DFT results

We ran CCSD(T)//ωB97X-D3(BJ) on the gas-phase dissociation BH2(iPr) → BH2 + iPr (remark: not checked against measurements) and found that its bond cleavage energy at 0 K is 4.17 eV.
When H$_{2}$O adsorbed on the silicon-terminated (112) face of tetragonal MoSi$_{2}$ already covered with 7.3 oxygen atoms per square nanometer (surface cell area 1.24 nm²) is calculated with rev-vdW-DF2 (remark: this method missed its lab check on clean surfaces; the surface itself rearranges; the layer rearranges into a lower form than its reference; the layer has a lower arrangement that the search missed; may include a further rebuilding of the surface), the energy of adsorption (negative = exothermic) is -0.78 eV and the weakening of adsorption relative to the clean surface (positive if weaker) is -0.34 eV.
When SiMe3(NHSiMe3) adsorbed on bare Ru(0001) (coverage 0.99 per nm², intact) is calculated with r2SCAN+rVV10 (remark: at best metastable, as a reacted form is lower in r2SCAN+rVV10), the deformation energy of the surface is 0.05 eV, the adsorbate preparation energy is 0.18 eV, the interaction energy of adsorbate and substrate frozen in their adsorbed geometries is -1.26 eV and the nonlocal vdW term of the adsorption energy is -0.79 eV.
We ran CCSD(T)//ωB97X-D3(BJ) on the gas-phase dissociation Cu(NH3) → Cu + NH3 (remark: not checked against measurements) and found that its bond cleavage energy at 0 K is 0.58 eV.
When the reaction O-H* + Hf(OtBu)4 → O-Hf(OtBu)3* + tBuOH (Hf(OtBu)4 = tetrakis(tert-butoxo)hafnium) at a full inhibitor layer of trimethoxy(propyl)silane (bound by Si(nPr)(OMe)3 + H* → SiC5H13O2* + CH4O; 2.8 per nm²) on amorphous SiO$_{2}$ surface with an OH density of 4.1 nm⁻² (1.45 nm² supercell) is calculated with rev-vdW-DF2//r2SCAN+rVV10 (remark: not checked against measurements; from a constrained structure, not a true saddle; one patch of a glass that a learned potential made; the slab has a lower form), the transition-state energy referenced to the reactants at infinite separation is 4.27 eV and the reaction barrier from the adsorbed state is 5.06 eV.
When the reaction Si-O + HCl → Si-Cl + H-O of one molecule with one Si-O bond in phosphosilicate glass (PSG) with P:Si = 1:8 (Si$_{32}$P$_{4}$O$_{74}$ model) (for one representative 1.61 Å Si–O bond, attacked Si coordinated by 4 O, leaving O by 2 Si, Si–O–Si angle 158°) is calculated with r2SCAN+rVV10 (remark: this method missed its lab check on reaction energies; the glass is a bond-switching model), the Δ$_{r}$E relative to the infinitely separated molecule and glass, negative if exoergic is 0.48 eV.
We ran r2SCAN+rVV10 on rescaled r2SCAN geometries on boron trapped by the copper vacancy in tetragonal Al2 Cu1 (I4/mcm, no. 140) (B coordination: 2 Cu + 8 Al, vacancy E$_{f}$ included, reference states: α-B (rhombohedral) and pure Cu) (remark: not checked against measurements) and found that its energy of solution ΔE$_{sol}$ (ZPE not included) is 1.58 eV.
When the reaction H* + H* → H2(g) (recombinative desorption) at the two atoms of one dimer (Ge-H and Ge-H) on H-covered Ge0.875Sn0.125(001)-2×1, strained to the lattice of Ge (−1.9%) (2.56 nm² cell) is calculated with HSE06-D3(BJ)//r2SCAN+rVV10 (remark: r2SCAN+rVV10 missed its lab check on barriers; one random arrangement of the alloy), the E$_{a}$ is 2.11 eV and the reverse barrier from the adsorbed products is 0.91 eV.
When an O atom (bonded to 1 Ga and 3 Zn; 2.37 Å from the defect) at interstitial H (charge -1; as a hydroxyl; nearest metals Zn at 2.1 Å, Ga at 2.4 Å, In at 2.5 Å, Zn at 2.6 Å and Zn at 2.7 Å) in InGaZnO$_{4}$ (amorphous) is calculated with HSE06 on r2SCAN geometries (remark: such values missed their lab check; a learned potential made the glass; metals trap two of the electrons, and in HSE06 such forms are almost never as stable as charge +1; includes a lasting rearrangement of the glass; the sign means little, as η is near 1), the ¹⁷O C_Q is -1.45 MHz.
When a substitutional Co impurity at the Si site in 4H-SiC (site 2b, first coordination shell 4 × C, average site–C distance 1.89 Å) is calculated with DD-RSH-CAM, the shortest Co–C bond length, q = -2 is 2.04 angstrom and the displacement of Co from the lattice site in charge state -2 is 0.00 angstrom.
When hexagonal Hf1 Rh1 Sn1 (P$\bar{6}$2m, no. 189) (geometry optimized at the r²SCAN level) is calculated with PBEsol, the mean Fermi velocity v$_{F}$ is 4.54 ×10⁵ m/s.
When migration of the B interstitial in tetragonal Si2 W1 (I4/mmm, no. 139) (slowest diffusion direction, parallel to the (001) plane) is calculated with r2SCAN+rVV10 + harmonic transition-state theory on rescaled r2SCAN geometries and vibrations (remark: not checked against measurements; most of the impurity would be trapped at vacancies, so a measured diffusivity would be lower), the log₁₀ D (D in m²/s) at 100 °C is -39.4, the log₁₀ D (D in m²/s) at 400 °C is -24.6, the log₁₀ D (D in m²/s) at 800 °C is -17.7, the Arrhenius activation energy E$_{a}$ of diffusion at 400 °C is 2.46 eV and the log₁₀[D₀/(m² s⁻¹)] at 400 °C is -6.2.
When the N–H complex ($\mathrm{N_{S}}$–$\mathrm{H_{i}}$) in 2H-MoS$_{2}$ (P6$_{3}$/mmc, no. 194) (2H, expt. lattice, 0 charge state) is calculated with r2SCAN (remark: such values missed their lab check, which had only other elements), the Mo 3d ΔBE (initial state, defective minus perfect crystal, 3-atom average at 2.4 Å from the defect center) is 0.06 eV, the S 2p ΔBE (initial state, defective minus perfect crystal, 6-atom average at 3.1 Å from the defect center) is -0.05 eV, the initial-state S 2p core-level binding energy shift relative to the pristine crystal for an atom 3.2 Å from the defect center is -0.05 eV, the S 2p ΔBE (initial state, defective minus perfect crystal, 3-atom average at 3.5 Å from the defect center) is 0.03 eV and the initial-state Mo 3d core-level binding energy shift relative to the pristine crystal for an atom 4.0 Å from the defect center is -0.03 eV.
We ran transition-state theory on r2SCAN+rVV10 on the reaction Si-O + H2O → Si-OH + H-O of one molecule with one Si-O bond in amorphous Si$_{42}$C$_{10}$O$_{64}$ cell representing H-free SiOC with 9 at.% C (one scissile bond of 1.67 Å selected for a low-lying transition state, with 4 O around the target Si and 2 Si around the leaving O, whose other bond is at 133° to it) (remark: not checked against measurements; the glass is a bond-switching model; other bonds change too; includes the molecule's move from another atom, where it may react more easily; no tunnelling or back reaction) and found that its log10 of the pre-exponential factor in s⁻¹ at 25 °C, including the zero-point contribution is 14.3, its base-10 logarithm of the unimolecular rate constant in s⁻¹ for reaction of the pre-reactive complex at 400 °C is 8.2, its log10 of the pre-exponential factor in s⁻¹ at 400 °C, including the zero-point contribution is 13.3, its base-10 logarithm of the unimolecular rate constant in s⁻¹ for reaction of the pre-reactive complex at 900 °C is 10.0 and its log10 of the pre-exponential factor in s⁻¹ at 900 °C, including the zero-point contribution is 13.0.
When the reaction MoO2Cl2* + SiH3* → MoO2Cl* + SiH3Cl* on Mo(321) is calculated with rev-vdW-DF2 (remark: this method missed its lab check; only an estimate, as no saddle converged; further bonds break past the saddle), the activation barrier from reactants adsorbed at infinite separation is 1.73 eV.
We ran r2SCAN+SOC on hexagonal Nb1 Rh3 (P6$_{3}$/mmc, no. 194) (geometry optimized at the r²SCAN level) and found that its mean Fermi velocity v$_{F}$ is 5.36 ×10⁵ m/s.
When an isolated Re⁰–Bi⁰ atom pair (CM-frame energies, classical scattering off the repulsive wall of the lowest electronic state found) is calculated with scalar-relativistic PBE0 (remark: not checked against measurements), the σ$_{m}$ at 100 eV is 6.13 Å², the σ$_{m}$ at 300 eV is 4.01 Å², the σ$_{m}$ at 1000 eV is 2.35 Å² and the σ$_{m}$ at 3000 eV is 1.36 Å².
We ran HSE06-D3(BJ)//r2SCAN+rVV10 with a ωB97M-V cluster correction on the etch step (*Si)2(*SiF)SiF + HCl(g) → (*Si)2SiClF + *SiHF (HCl breaking the Si-Si dimer bond) on Si(100)-(2×1):F with one F per dimer atom (1.18 nm² surface cell) (remark: not checked against measurements) and found that its E$_{ads}$ of the reactant (negative if bound) is -0.19 eV and its energy change on forming the product from the separated reactants is -1.21 eV.
We ran DD-r2SCAN on a substitutional Mn impurity at the Si site in orthorhombic N2 O1 Si2 (Cmc2$_{1}$, no. 36) (ground-state structure at each charge state q) (remark: not checked against measurements) and found that its (0/-1) level relative to the valence band maximum is 2.66 eV, its rate of change with pressure of E$_{T}$ − E$_{V}$ for the (0/-1) level is 40 meV/GPa and its pressure coefficient of the (0/-1) transition level relative to the conduction band, as depth below the CBM is 23 meV/GPa.
We ran PBEsol on SrRu2Ge2 (I4/mmm) (r2SCAN structure) and found that its mean Fermi velocity v$_{F}$ is 4.11 ×10⁵ m/s.
We ran r2SCAN on Zn substituting for Ni at the Σ5 (310)[001] symmetric tilt grain boundary in NiAl with the CsCl structure (energetically preferred site, 0.78 nm² of boundary area per solute atom) and found that its smallest Zn-Ni spacing around the Zn solute is 2.31 angstrom, its smallest Zn-Al spacing around the Zn solute is 2.56 angstrom, its QTAIM charge of the Zn solute is -0.49 e and its V$_{Vor}$(Zn solute) is 13.8 Å³.
When an ordered monolayer of the amine C4H11N (R-NH2 → RNH2*, R = butyl) on pristine Cu$_{2}$O(111) is calculated with BEEF-vdW on rev-vdW-DF2 geometries (remark: this kind of calculation missed its lab check; a non-stoichiometric surface may be more stable; at one density or more, not every molecule is bonded to the surface; at one density or more, includes a rearrangement of the surface), the coverage Γ with the lowest energy per adsorbed molecule (3.23 or 4.84) is 3.23 molecules/nm².
When an In atom (with a share of the trapped electrons; neighbours O at 2.18, 2.19 and 2.21 Å; nearest metal Zn at 2.62 Å; 5.62 Å from the defect) at interstitial H (charge -1; as a hydroxyl; nearest metals Zn at 2.3 Å, Zn at 2.3 Å, Zn at 2.5 Å, In at 2.6 Å and Ga at 2.7 Å) in a-InGaZnO (In:Ga:Zn = 5:1:6) is calculated with r2SCAN ΔSCF (remark: not checked against measurements; a learned potential made the glass; it may ionize in a larger cell; metals trap two of the electrons, and in HSE06 such forms are almost never as stable as charge +1; includes a lasting rearrangement of the glass; without the cell's charged background, about 0.2 eV higher per unit of positive charge), the In 3d XPS binding energy shift vs. the mean over In atoms in the defect-free film is -0.56 eV.
When a (10$\bar{1}$0) slab of hexagonal Si2 V1 (P6$_{2}$22, no. 180) (outer planes as cut: V/Si2/Si/V2 at depths of 0.0/0.6/1.3/2.0 Å) is calculated with rev-vdW-DF2 (remark: not checked against measurements), the electron work function is 4.06 eV. Experimentally, Si2 V1 (P6222) has a work function of 3.2 eV (298 K).
We ran harmonic transition-state theory on RPBE//rev-vdW-DF2 on H loss from cyclo[CH$_{2}$CH$_{2}$CH$_{2}$CHCH]* to the surface, giving cyclo[CH$_{2}$CH$_{2}$CHCHCH]* + H*, on Al/Sc-terminated Al$_{3}$Sc(111) (remark: the reactant is unbound in this method, so this means little) and found that its log10 of the rate constant of the forward reaction in s⁻¹ at 200 °C is 7.2, its log10 of the rate constant of the forward reaction in s⁻¹ at 300 °C is 8.3 and its log10 of the rate constant of the forward reaction in s⁻¹ at 400 °C is 9.1.
When a substitutional Bi impurity at the Ti site in anatase TiO$_{2}$ (ground-state structure at each charge state q) is calculated with DD-r2SCAN (remark: not checked against measurements), the relaxation volume in charge state +1 with the Fermi level at the valence band maximum is 11.8 Å³, the V$_{rel}$ (q = +1, E$_{F}$ = CBM) is 11.6 Å³, the dE_f/dε_∥ ((001) biaxial strain, tension positive, charge state +1, E$_{F}$ = E$_{VBM}$) is -90 meV/% and the strain coefficient of the formation energy for uniaxial stress along [100], tension positive, charge state q = +1, E$_{F}$ = VBM is -36 meV/%.
We ran r2SCAN-D4//ωB97X-D3(BJ) on WO2Cl2 + BH3 → WH(O)(BH2O)Cl2 (addition, gas phase) (remark: not checked against measurements) and found that its TS enthalpy at 298 K relative to separated reactants (singlet pathway, step 2 of 2) is -75.6 kJ/mol.
When a shorted capacitor of polar (Pca21) Hf0.5Zr0.5O2 (111) between Ru(0001) electrodes (6 cation planes thick, ordered alloy, hcp Ru strained to fit the film, abrupt single-domain model, polarization counted from cubic fluorite, with 1/2 H added for each outermost cation at its top interface, polarized toward the top interface, at the interface that the polarization points toward) is calculated with r2SCAN+rVV10 (remark: not checked against measurements), the maximum height of the film's O atoms above its outermost cation plane is 0.85 angstrom.
We ran HSE06 on r2SCAN geometries on the recoil ejection of N from the surface of clean AlN(10$\bar{1}$0) (0.93 nm² slab at 0 K, outermost N launched along the outward normal, 3 bonds to substrate Al) (remark: not checked against measurements) and found that its energy to remove a neutral N atom to infinity without relaxation is 8.84 eV.
When the vacancy–vacancy complex ($\mathrm{v_{N}}$–$\mathrm{v_{Si}}$) in β-Si$_{3}$N$_{4}$ (charge +1, spin 1, on the N site with 3 Si at a mean 1.73 Å, about C1 symmetry, nucleus: N with 2 Si at 1.71 to 1.72 Å, 3.02 Å from the atom with the most spin) is calculated with PBEsol on HSE06 geometries, the isotropic hyperfine parameter A$_{iso}$ of ¹⁴N is 13.0 MHz, the ¹⁴N dipolar HFCC A$_{dip}$ (A∥ = A$_{iso}$ + 2A_dip) is 14.4 MHz, the ¹⁴N quadrupole coupling constant e²qQ/h is 3.18 MHz and the local spin population from Voronoi analysis is 0.614 electrons.
When monoclinic P21/c HfO$_{2}$ with 6.25% cation-site Y doping and 1.56% of O sites vacant for charge compensation (polar-phase (001) in-plane lattice, ε$_{∥}$ = -1%, this phase in its lowest-energy epitaxial orientation, single quasirandom Hf$_{30}$Y$_{2}$O$_{63}$ supercell) is calculated with LDA (remark: not checked against measurements), the mean static dielectric constant at fixed strain is 16.8, the static relative permittivity perpendicular to the film plane, strain held fixed, long axis along the normal and twofold axis lying in the plane is 14.4, the mean high-frequency relative permittivity is 4.94, the smallest principal component of the clamped static dielectric tensor is 14.1, the middle eigenvalue of the static dielectric tensor at fixed strain is 17.7 and the highest principal component of the static clamped-strain permittivity is 18.6.
We ran ωB97M-V/SMD//B3LYP-D4 on the second intermediate in the aqueous cleavage of the Si-N bond of Si(OH)2F-NHSiH3 (a cluster model of silicon nitride) by acid hydrolysis with H3O⁺ (3 further explicit waters, etchant at 1 mol/L, associative path; at this point: adduct) and found that its Wiberg index of the scissile Si–N bond to the leaving group is 0.41, its IAO partial charge of the central Si is 1.91 e and its IAO atomic charge on the departing N atom is -0.93 e.